First-principles data

At the DFT (r2SCAN) level, Be6SiC4 (#160) shows a K0 of 190 GPa.